First-principles data

| Crystal | Space group | Case | Method | Remark | Result |
|---|---|---|---|---|---|
| gallium nitride (GaN) | - | gallium-site iron adjacent to gallium-site boron, charge -1, spin 2, about C1 symmetry, nucleus: Ga with 4 N at 1.92 to 1.96 Å, 3.18 Å from the atom with the most spin | PBEsol on HSE06 geometries | the isotropic part lacks core polarization | isotropic hyperfine parameter a(⁶⁹Ga) 12.5 MHz; Ga-69 dipolar hyperfine constant A_dip (A∥ = A_iso + 2A_dip) 0.83 MHz |
| a-In–Ga–Zn–O with cation ratio In:Ga:Zn = 1:3:6 | - | O atom (bonded to 1 In, 1 Ga and 1 Zn; 2.91 Å from the defect) at interstitial H (charge -1; as H on metal; nearest metals Ga at 1.6 Å, Ga at 2.0 Å, Ga at 2.9 Å, In at 3.0 Å and Zn at 3.3 Å) | HSE06 on r2SCAN geometries | such values missed their lab check; a learned potential made the glass; usually not the lowest form at this charge | C_Q (e²qQ/h) of ¹⁷O 4.98 MHz |
| aluminum nitride (AlN) | - | hydrogen interstitial adjacent to aluminum-site calcium, spin magnetic moments of 1 and 0 μB in charge states -1 and -2, respectively | HISS + one-dimensional multiphonon theory with HSE06 coupling | one charge is never the lowest (negative U); the pair isn't bound at some charges; such values missed their lab check badly, and real capture can be far faster | electron-capture cross section of the -1 charge state at 300 K, direct multiphonon process 1.8e-21 cm² |
| zirconium oxide (ZrO2) | P4_2/nmc, #137 | cleavage on the (001) plane, tetragonal phase, oxygen-terminated faces on both sides of a cut between planes 0.56 Å apart | r2SCAN meta-GGA | - | normal traction Tn at rigid opening δ = 0.15 Å 15.2 GPa; normal traction Tn at rigid opening δ = 0.3 Å 22.6 GPa; normal traction Tn at rigid opening δ = 0.45 Å 24.6 GPa; normal traction Tn at rigid opening δ = 0.6 Å 23.7 GPa; normal traction Tn at rigid opening δ = 0.8 Å 20.3 GPa; normal traction Tn at rigid opening δ = 1.05 Å 15.3 GPa |